* IrCs<sub>4</sub>SO<sub>3</sub> (Cm): PBEsol (remark: doubtful: the cell and its end members may not have kept one structure) ΔH<sub>mix</sub> relative to Cs<sub>4</sub>IrO<sub>4</sub> (C2/m) and Cs<sub>4</sub>IrS<sub>4</sub> (C2/m) 5.718 meV/atom
* Cs4IrS2O2 (P-1): PBEsol (remark: doubtful: the cell and its end members may not have kept one structure) ΔH<sub>mix</sub> relative to Cs<sub>4</sub>IrO<sub>4</sub> (C2/m) and Cs<sub>4</sub>IrS<sub>4</sub> (C2/m) -15.35 meV/atom